Simulation summary

RPBE run on single Ir adatom on Cu_1ML/Ir(111) (pseudomorphic) (remark: not checked against measurements; it's partly embedded in the top layer; the added element's arrangement is assumed) finished: hopping diffusion barrier in the easiest direction = 0.458 eV, barrier for exchange with a surface atom = 0.065 eV
PBEsol ΔSCF on r2SCAN+rVV10 geometries run on bare non-crystalline Al2O3, surface O atom (bonded to 3 Al; 3.2 Å below the adsorbate-free surface's top heavy atom) beside reacted MeOH (split into CH3O (on Al) and H (on O)), adsorbate coverage of 0.90 per nm² (remark: one small patch, and a learned potential made the glass; other products may be lower) finished: core-level O 1s binding energy (from the vacuum level of the adsorbate-free surface, calibrated to one measured line) = 537.07 eV, core-level O 1s binding-energy shift (relative to the substrate's own line) = 0.18 eV
HSE06 on r2SCAN geometries run on a-In2O3, In atom (with a share of the trapped electrons; neighbours O at 2.08, 2.22 and 2.26 Å; nearest metal In at 2.93 Å; 3.18 Å from the defect) at interstitial H (charge -1; as a hydroxyl; nearest metals In at 2.4 Å, In at 2.6 Å, In at 2.6 Å, In at 2.9 Å and In at 2.9 Å) (remark: such values missed their lab check, which had only other elements; a learned potential made the glass; it may ionize in a larger cell; metals trap two of the electrons, and in HSE06 such forms are almost never as stable as charge +1; includes a lasting rearrangement of the glass) finished: quadrupole coupling C_Q of ¹¹⁵In = -467 MHz, field-gradient asymmetry η = 0.74
hybrid DFT (HSE06) run on monoclinic ZrO2 in P21/c, Mg on Zr's site next to N on O's site, charge +2, spin 1/2, on the O site with 3 Zr at a mean 2.09 Å, about C1 symmetry, nucleus: Zr with 7 O at 2.04 to 2.47 Å, 3.54 Å from the atom with the most spin finished: quadrupole coupling eQVzz/h of ⁹¹Zr = -48.3 MHz, field-gradient asymmetry η = 0.34, net spin on the atom (in its Voronoi cell) = 0.004 electrons, net s spin on the atom (in its PAW sphere) = 0.001 electrons, net d spin on the atom (in its PAW sphere) = 0.002 electrons
PBEsol on r2SCAN geometries run on Ni2Si (dinickel silicide) in Pnma, solute Mg atoms, element-rich limits at μ_i = μ_i(pure element) or where a vacancy formation energy reaches zero, other compounds neglected (remark: the same calculation in r2SCAN missed its lab check) finished: equilibrium activation energy of diffusion by Ni vacancies, from its most stable site (Ni-rich) = 4.38 eV, equilibrium activation energy of diffusion by Ni vacancies, from its most stable site (Si-rich) = 1.59 eV
r2SCAN+rVV10 run on HfO2:La (Pca2₁, 6.25% cation-site substitution, 1.56% of O sites vacant for charge balance), (111)-oriented film at -1% epitaxial strain, biaxial, one Hf30La2O63 special quasirandom structure, uniform switching in which polar layers become spacers and vice versa (remark: this method missed its lab check; real films switch at far lower fields) finished: intrinsic coercive field from the path's steepest slope (forward) = 11.4 MV/cm, intrinsic coercive field from the path's steepest slope (backward) = 10.4 MV/cm
DFT (r2SCAN) run on Ta (tantalum metal) in Im-3m, Y diffusion by exchange with a vacancy, occupying the Ta lattice site, associated with a missing Ta atom (remark: this method missed its lab check on differences between solutes; may not be converged with the cell's size) finished: activation energy of diffusion with equilibrium vacancies = 3.08 eV, activation energy of diffusion at a fixed vacancy concentration = -0.09 eV
DFT (LDA) run on co-substituted antipolar Pbca-Hf0.5Zr0.5O2 with Sc at a cation fraction of 3.12% and H at an anion fraction of 1.56%, cell and ions relaxed to zero stress, single Zr16Hf15ScO63H SQS cell (remark: not checked against measurements) finished: energy relative to the polar Pca21 phase = -12.2 meV per formula unit
HSE06 on r2SCAN geometries run on GaP in F-43m, interstitial Ni at the Ga core of the perfect 60° dislocation, Burgers vector 1/2⟨110⟩, line along ⟨110⟩, glide plane (111), core structure: glide set, with a 5/7 ring and a single period, one defect per 15.4 Å of line (remark: not checked against measurements) finished: most stable charge state (at the core, Fermi level at mid-gap) = 0.00 e, most stable charge state (in the bulk, Fermi level at mid-gap) = 0.00 e, transition level above the bulk valence band (0/-1, at the core) = 1.21 eV, transition level above the bulk valence band (+1/0, in the bulk) = 0.70 eV
RPBE//r2SCAN+rVV10 run on Si(100)-2×1 with the dangling bond of every dimer atom saturated by one Cl, etch step (*Si)2(*SiCl)SiCl + CF3(g) → (*Si)2SiCl(CF3) + *SiCl• (CF3• breaking the Si-Si dimer bond), 1.18 nm² supercell (remark: r2SCAN+rVV10 missed its lab check on barriers; a lower path may exist; semilocal DFT tends to lower or remove radicals' barriers) finished: activation barrier (from the adsorbed state) = 1.32 eV, transition-state energy (relative to the separated reactants) = 1.41 eV, reverse barrier = 0.57 eV, overall barrier (largest rise from any state to a later one) = 1.41 eV
optB88-vdW//rev-vdW-DF2 run on W(C6H6)2(ads) → W(C6H6)(ads) + C6H6(ads) on W(110) (remark: the same calculation in rev-vdW-DF2 missed its lab check; the path may rise further; only an estimate, as no saddle converged) finished: activation barrier from the adsorbed reactant = 0.89 eV, energy of the transition state relative to the gas-phase reactant = -0.80 eV
TASK on r2SCAN geometries run on heavily antimony-doped InP (F-43m, 1.2×10²¹ dopant atoms/cm³ on 6.25% of the phosphorus sites), non-SOC calculation, ordered array of charge-neutral dopants, undoped r2SCAN+rVV10 cell parameters (remark: not checked against measurements) finished: computed band gap of the undoped host = 1.814 eV, computed gap between the doped cell's filled and empty bands (at the sampled k-points) = 1.734 eV
rev-vdW-DF2 run on the reaction Ti(N(CH3)2)3(Cp)* → Ti(N(CH3)2)3* + (Cp)* on Si-terminated C54-TiSi2(111) precovered with 7.7 CH3 per nm², 1.82 nm² cell (remark: this method missed its lab check on clean surfaces' barriers; the surface itself rearranges; an adsorbed state may be short-lived; only an estimate, as no saddle converged) finished: activation barrier from the adsorbed reactant = 2.16 eV
DFT (r2SCAN) run on amorphous In-Ga-Zn oxide (In:Ga:Zn = 3:2:1), O atom (of a hydroxyl; neighbours Ga at 2.02 Å (which has 5 O), In at 2.17 Å (6 O), In at 2.21 Å (6 O); H at 0.994 Å; 0.99 Å from the defect) at interstitial H (charge +1; as a hydroxyl; nearest metals Ga at 2.4 Å, Ga at 2.6 Å, Ga at 2.6 Å, In at 2.6 Å and In at 2.9 Å) (remark: not checked against measurements; a learned potential made the glass; without the cell's charged background, about 0.2 eV higher per unit of positive charge; with the core hole its sign may differ) finished: initial-state O 1s binding-energy shift (relative to its element's mean in the defect-free film) = 1.32 eV, initial-state O 1s binding-energy shift (relative to the same atom without the defect) = 1.41 eV
DD-PBE0 on HSE06 geometries run on ferroelectric orthorhombic hafnium dioxide, H–Ta complex (H_i–Ta_Hf), charge -3, spin 1/2, about C1 symmetry, nucleus: O with 3 Hf at 2.03 to 2.13 Å, 3.26 Å from the atom with the most spin (remark: the electron may be partly the host's own) finished: isotropic ¹⁷O hyperfine coupling a = -10.4 MHz, axial ¹⁷O hyperfine coupling b (A∥ = a + 2b) = -2.06 MHz, quadrupole coupling eQVzz/h of ¹⁷O = 1.94 MHz, net spin on the atom (in its Voronoi cell) = 0.021 electrons
vdW-DF2 run on SiH3(NiPr2) adsorbate on the clean (100) surface of copper, non-dissociative adsorption, θ = 0.99 nm⁻² (remark: at best metastable, as a reacted form is lower in r2SCAN+rVV10) finished: shortest bond from adsorbate H to surface Cu = 1.87 Å
hybrid DFT (HSE06) run on HfZrO4 (hafnium zirconate) in Pc, W–Si complex (W_Hf–Si_Hf), ordered alloy, lowest-energy configuration for each charge state (remark: the supercell may bias an open shell's anisotropy; not checked against measurements) finished: lowest principal value of the elastic dipole (positive if it expands the crystal) (charge +1, Fermi level at the valence band top) = -14.9 eV, middle principal value of the elastic dipole (positive if it expands the crystal) (charge +1, Fermi level at the valence band top) = -4.2 eV, highest principal value of the elastic dipole (positive if it expands the crystal) (charge +1, Fermi level at the valence band top) = 7.1 eV
DFT (r2SCAN) run on indium zinc oxide (amorphous, 1 In per 1 Zn), O atom (bonded to 1 In and 3 Zn; 3.93 Å from the defect) at interstitial H (charge -1; as H on metal; nearest metals Zn at 1.7 Å, Zn at 1.8 Å, Zn at 2.8 Å, Zn at 3.1 Å and In at 3.5 Å) (remark: not checked against measurements; a learned potential made the glass; usually not the lowest form at this charge; without the cell's charged background, about 0.2 eV higher per unit of positive charge; with the core hole its sign may differ) finished: initial-state O 1s binding-energy shift (relative to its element's mean in the defect-free film) = -0.07 eV, initial-state O 1s binding-energy shift (relative to the same atom without the defect) = -0.20 eV
rev-vdW-DF2 run on bare (10-10)-oriented AlN surface, ordered monolayer of the phosphonic acid C11H25O4P (R-PO(OH)2 → RPO3H* + H*, R = 11-hydroxyundecyl, H* on a surface anion), 2.59 molecules/nm², 2 per cell (remark: this kind of calculation missed its lab check; protons moved, so the layer isn't quite the equation's product) finished: monolayer thickness (from the uncoated surface's top atom to the molecules', not counting H) = 9.6 Å
r2SCAN ΔSCF on r2SCAN+rVV10 geometries run on hydroxylated (0001) surface of wurtzite ZnO with 5.6 bridging OH groups per nm², In atom (in CH3In; bonded to C, and to 3 O of the surface) of the adsorbed product of the step O-H* + O-InMe2* → (O)2InMe* + CH4 (earlier: InMe3 binds at O-H and loses Me as CH4), adsorbate coverage of 0.92 per nm² (remark: not checked against measurements; the slab has an unscreened polarization field; the product may have lower forms) finished: core-level In 3d5/2 binding-energy shift (relative to In bonded to 3 C in gaseous InMe3) = -2.85 eV, initial-state part of the In 3d5/2 shift (relative to In bonded to 3 C in gaseous InMe3) = -1.52 eV, final-state (screening) part of the In 3d5/2 shift (relative to In bonded to 3 C in gaseous InMe3) = -1.33 eV
DFT (r2SCAN) run on amorphous indium gallium zinc oxide with an atomic ratio of In:Ga:Zn = 10:1:1, In atom (bonded to 6 O; to 5 O without the defect; 3.84 Å from the defect) at an O vacancy holding one H (charge +1; as H on metal; the missing O was bonded to 2 In and 1 Ga; nearest metals Ga at 2.0 Å, In at 2.3 Å, In at 2.7 Å, Zn at 3.7 Å and Ga at 3.8 Å) (remark: such values missed their lab check, which had only other elements; a learned potential made the glass) finished: quadrupole coupling C_Q of ¹¹⁵In = 259 MHz, field-gradient asymmetry η = 0.21
optB88-vdW//rev-vdW-DF2 run on AlH2(acac)* to AlH(acac)* + H* conversion on the (0001) surface of cobalt, acac: acetylacetonate (remark: this method puts whole depositions too far uphill) finished: reaction energy (each species adsorbed separately) = -0.92 eV
HISS run on O-site Cl in amorphous In-Ga mixed oxide ([In]:[Ga] = 2:1), n-type limit (E_F at the CBM), references ½Cl2 and ½O2 (remark: a learned potential made the glass; not checked against measurements; some sites trap no further electrons) finished: standard deviation over sites of the formation energy (charge +1) = 0.33 eV
r2SCAN+rVV10 run on Ge(100) 2×1 with both atoms of every dimer bearing one H, etch step Br(g) → Br (on its neighbour Ge), with none of the surface's bonds parted (the first reaction of Br• near the Ge-Ge back bond of (*Ge)GeBr3; once the site has reacted with 2 HBr), surface unit cell of 1.28 nm² (remark: its electronic state is in doubt; the etchant has already bound at the start; the saddle may be that of another motion) finished: Ge-Br distance at the transition state (a bond that the reaction forms) = 3.33 Å, lower bound on the transition state's imaginary frequency = 19 cm-1
HSE06 on r2SCAN geometries run on amorphous In-Ga-Zn oxide (In:Ga:Zn = 1:3:6), Zn atom (bonded to 4 O; to 5 O without the defect; 2.47 Å from the defect) at an O vacancy holding one H (charge +1; as H on metal; the missing O was bonded to 3 In and 1 Zn; nearest metals In at 2.2 Å, In at 2.5 Å, Zn at 2.5 Å, In at 2.5 Å and In at 3.0 Å) (remark: such values missed their lab check; a learned potential made the glass) finished: quadrupole coupling C_Q of ⁶⁷Zn = 21.6 MHz
LAK on r2SCAN geometries run on amorphous indium gallium zinc oxide with an atomic ratio of In:Ga:Zn = 2:3:1, O atom (bonded to 2 In and 1 Ga at 1.82 to 2.13 Å), defect-free, melt-quenched sample 4 (remark: such values missed their lab check; a learned potential made the glass) finished: quadrupole coupling C_Q of ¹⁷O = 4.77 MHz
RPBE ΔSCF on r2SCAN+rVV10 geometries run on clean (111) surface of aluminum, N atom (in H3N2; bonded to 2 H and N, and to Al of the surface) of the adsorbed product of the step N2H4 → NHNH2* + H* (N2H4 dissociates at a bond to H), adsorbate coverage of 0.91 per nm² (remark: its lab check passed, but had no case like this; the product may have lower forms) finished: core-level N 1s binding energy (from the Fermi level, calibrated to one measured line) = 400.97 eV
DFT (r2SCAN) run on amorphous Ga-Zn oxide (Ga:Zn = 1:5), Zn atom (bonded to 4 O; 3.98 Å from the defect) at an O vacancy (charge +2; the missing O was bonded to 4 Zn; nearest metals Zn at 2.1 Å, Zn at 2.4 Å, Zn at 2.6 Å, Zn at 3.0 Å and Ga at 3.2 Å) (remark: such values missed their lab check; a learned potential made the glass; includes a lasting rearrangement of the glass) finished: quadrupole coupling C_Q of ⁶⁷Zn = 16.8 MHz, field-gradient asymmetry η = 0.36
DFT (r2SCAN) run on GaN (gallium(III) nitride), Si–Al complex (Si_Ga–Al_Ga), charge +1, Cs symmetry, local vibrational mode: the 6th highest of 9 found about its light atoms, in a phonon gap (remark: its lab check passed, but had no case like this; further local modes may be missing) finished: harmonic wavenumber = 402 cm-1, harmonic wavenumber (³⁰Si in place of ²⁸Si at the defect's Si) = 399 cm-1
r2SCAN with semicore states run on indium zinc oxide (amorphous, 1 In per 3 Zn), O atom (bonded to 1 In and 3 Zn at 1.94 to 2.24 Å), defect-free, melt-quenched sample 5 (remark: such values missed their lab check; a learned potential made the glass) finished: quadrupole coupling C_Q of ¹⁷O = -2.51 MHz
r2SCAN molecular dynamics run on β-Si3N4(0001) surface with 6.0 NH2/nm² and 6.0 NH/nm², one impact of a neutral 25 eV Ar atom, incident along the normal, on a line that passes 1.55 Å from H 0.1 Å above the top and 0.40 Å from H 0.8 Å below the top, slab at 0 K, depths below the host's highest atom, negative above it (remark: one trajectory, not a mean) finished: kinetic energy of the slab (at 228 fs) = 4.96 eV
DFT (r2SCAN) run on indium gallium oxide (amorphous, 1 In per 2 Ga), O atom (bonded to 1 In and 2 Ga; 3.06 Å from the defect) at interstitial H (charge +1; as a hydroxyl; nearest metals Ga at 2.4 Å, Ga at 2.5 Å, In at 2.6 Å, Ga at 2.9 Å and In at 3.3 Å) (remark: such values missed their lab check; a learned potential made the glass; includes a lasting rearrangement of the glass) finished: quadrupole coupling C_Q of ¹⁷O = 4.27 MHz, field-gradient asymmetry η = 0.34